Calculated properties

According to optB88-vdW//rev-vdW-DF2, HCOOH* → COOH* + H* on Rh(111) with 2.5 Me-amd per nm² (1.57 nm² cell, Me-amd: N,N'-dimethylacetamidinate) (remark: not checked against measurements) has a reaction energy with each species adsorbed separately of -0.61 eV.
At the HSE06-D3(BJ)//r²SCAN+rVV10 with a CCSD(T) cluster correction level, the etch step (*NH)Si(CH3)3 + HCl(g) → *NH2 + SiCl(CH3)3(g) (HCl breaking the last Si-N back bond) on SiO2(101) surface in the α-cristobalite phase with a silanol number of 4.9 OH/nm² (single silanols) (1.63 nm² supercell) (remark: not checked against measurements) shows a ΔE (separated reactants → separated products) of -0.17 eV, an energy change on forming the adsorbed products from the separated reactants of -0.65 eV and a desorption energy of the gas-phase product of 0.48 eV.
According to rev-vdW-DF2, the reaction H2O* + O* → 2 OH* on Ir(111) precovered with 9.7 O per nm² (1.03 nm² surface supercell) (remark: not checked against measurements; the layer rearranges into a higher form than its reference, and a lower one may exist; the search may have missed a lower arrangement of the layer) has a reaction energy with each species adsorbed separately of 0.12 eV.